## MgZn5O6 (space group Cm), +1.6% biaxial strain in the (001) plane
DFT-PBE results
volume: 12.5 Å3/atom

## GeSi2N4 (space group Imma)
HSE06@PBE results
theoretical band-gap energy: 3.16 eV

## InSe (indium(II) selenide), nanosheet
DFT (r2SCAN) results
electron affinity (EA): 4.24 eV

## RbNiSbO4 (space group R-3)
PBE+U results
maximum spin magnetic moment on a single atom: 1.790 μB

## Ta3NbO10 (space group Pm)
DFT-PBEsol results
volume: 13.8 Å3/atom

## Ba2TiSnO6 (space group Pmm2)
DFT-PBE results
lattice parameter a: 4.101 Å
unit cell dimension b: 8.153 Å
length of lattice vector c: 4.179 Å
density: 6.384 g cm⁻³
average nearest-neighbor distance ⟨dNN⟩: 2.153 Å

## K5NI2 (space group P4/mmm)
DFT-PBE results
lattice parameter a: 4.922 Å
length of lattice vector c: 12.64 Å
density: 2.512 g cm⁻³
average nearest-neighbor distance ⟨dNN⟩: 3.250 Å

## RuIr2Co2 (space group I4/mmm)
r2SCAN+rVV10 results
net magnetic moment μ: 0.81 μB per atom